Computed values

crystal  symmetry  functional  compression modulus [GPa]
CoCrYSi2  #129  DFT (r2SCAN)  126
Fe2Se3  #164  DFT (r2SCAN)  60
Fe11MoTb  #44  DFT (r2SCAN)  145
PtMn3B  #221  DFT (r2SCAN)  122